Crystal; Case; Method; ²⁷Al quadrupolar coupling constant [MHz]; Atomic spin population (Voronoi partitioning) [electrons]
wurtzite AlN; Ge_Al-S_N, charge -1, spin 1/2, about Cs symmetry, nucleus: Al with 4 N at 1.89 to 1.92 Å and 1 Ge at 2.58 Å, 2.58 Å from the atom with the most spin, mean of 2 alike; r2SCAN on HSE06 geometries; 1.75; 0.062